Calculated properties

FeNbSe₄ (#187), +2.4% biaxial strain in the (0001) plane, other dimensions held
functional: LDA
density of states N(E) averaged over approximately EF ± 0.2 eV: 0.767 states/eV per atom
spin polarization near EF: -20.50 %
highest spin moment of any atom: 1.604 μ_B

Ni₃Cu₃Sn₂ (#6), -1.5% biaxial strain in the (001) plane
functional: GGA-PBEsol
density of states N(E) averaged over approximately EF ± 0.2 eV: 0.499 states/eV per atom

YZnIn (#74)
functional: GGA-PBEsol
density of states N(E) averaged over approximately EF ± 0.2 eV: 0.801 states/eV per atom

TaSn (#186)
functional: SCAN
density of states N(E) averaged over approximately EF ± 0.2 eV: 0.799 states/eV per atom

CeCuBi (#216)
functional: GGA-PBE
remark: doubtful
density of states N(E) averaged over approximately EF ± 0.2 eV: 2.829 states/eV per atom
spin polarization near EF: 67.49 %

NiCuAl₂ (#44), +1% uniaxial strain along [001], other dimensions held
functional: PW91
density of states N(E) averaged over approximately EF ± 0.2 eV: 0.374 states/eV per atom
average electron speed at the Fermi level: 6.839 10⁵ m/s

CoNi₃Si₄ (#6)
functional: PW91
density of states N(E) averaged over approximately EF ± 0.2 eV: 0.292 states/eV per atom

Si₄C₃Ge (#38), +2.4% uniaxial strain along [010]
functional: LAK
density of states N(E) averaged over approximately EF ± 0.2 eV: 0.092 states/eV per atom

L11 PtCu (R-3m)
functional: GGA-PBE
density of states N(E) averaged over approximately EF ± 0.2 eV: 0.433 states/eV per atom
average electron speed at the Fermi level: 7.277 10⁵ m/s

Hf₂Nb₂N₃ (#160)
functional: optB88-vdW
density of states N(E) averaged over approximately EF ± 0.2 eV: 0.537 states/eV per atom

Hf2SSe2Te (P3m1), at 1.5 GPa
functional: r2SCAN+rVV10
density of states N(E) averaged over approximately EF ± 0.2 eV: 0.174 states/eV per atom

ordered Ta₀.₂₅Nb₀.₇₅N (#166), at 4.5 GPa
functional: r²SCAN
density of states N(E) averaged over approximately EF ± 0.2 eV: 0.429 states/eV per atom

ordered NiGe₀.₅Si₀.₅ (#4)
functional: LDA
density of states N(E) averaged over approximately EF ± 0.2 eV: 0.372 states/eV per atom

NiFe (#10), +2.25% shear strain between [100] and [010]
functional: GGA-PBE
density of states N(E) averaged over approximately EF ± 0.2 eV: 0.817 states/eV per atom
spin polarization near EF: -60.07 %
highest spin moment of any atom: 2.651 μ_B
strain energy: 1.614 meV per atom
shear stress τ: 1.988 GPa
measured: unstrained Fe0.5Ni0.5 (alloy, Fm-3m): ordered moment = 2.6 μB (for Fe, neutron diffraction and magnetometry)

Ga2PSb (P3m1), on the lattice of Ga2AsSb
functional: GGA-PBEsol
density of states N(E) averaged over approximately EF ± 0.2 eV: 0.061 states/eV per atom

In2Te3, sheet
functional: GGA-PBEsol
density of states N(E) averaged over approximately EF ± 0.2 eV: 0.395 states/eV per atom

FeCl₂ (ferrous chloride) (#166)
functional: LDA (VWN)
density of states N(E) averaged over approximately EF ± 0.2 eV: 0.832 states/eV per atom
average electron speed at the Fermi level: 1.382 10⁵ m/s
spin polarization near EF: -100 %
highest spin moment of any atom: 3.492 μ_B
measured: ordered moment = 4.4 μB (hexagonal, for Fe, neutron diffraction)

Ni3Fe (R-3m), -1% biaxial strain in the (0001) plane
functional: GGA-PBE
density of states N(E) averaged over approximately EF ± 0.2 eV: 1.181 states/eV per atom
average electron speed at the Fermi level: 2.783 10⁵ m/s
spin polarization near EF: -61.51 %
highest spin moment of any atom: 2.371 μ_B
measured: unstrained Ni3Fe (Pm-3m): ordered moment = 3 μB (for Fe, ordered alloy, approximate value, neutron scattering)

HfTiC2 (R-3m), -2.25% biaxial strain in the (0001) plane
functional: PW91
density of states N(E) averaged over approximately EF ± 0.2 eV: 0.147 states/eV per atom

ordered Ta₀.₅Nb₀.₅P (#156)
functional: LAK
remark: doubtful
density of states N(E) averaged over approximately EF ± 0.2 eV: 0.437 states/eV per atom

Al₂B₂N₃Sb (#156), at 15 GPa
functional: RPBE
density of states N(E) averaged over approximately EF ± 0.2 eV: 0.151 states/eV per atom

SnSi2 (Fm-3m)
functional: r²SCAN
density of states N(E) averaged over approximately EF ± 0.2 eV: 0.543 states/eV per atom
average electron speed at the Fermi level: 11.67 10⁵ m/s
ΔE relative to P-3m1: 685.0 meV per atom

Co₂AlBi (#4), +1% uniaxial strain along [010], other dimensions held
functional: GGA-PBE
remark: doubtful
density of states N(E) averaged over approximately EF ± 0.2 eV: 0.615 states/eV per atom

CuSnO₂ (#99), +4.5% uniaxial strain along [001], other dimensions held
functional: PW91
density of states N(E) averaged over approximately EF ± 0.2 eV: 0.420 states/eV per atom
average electron speed at the Fermi level: 3.305 10⁵ m/s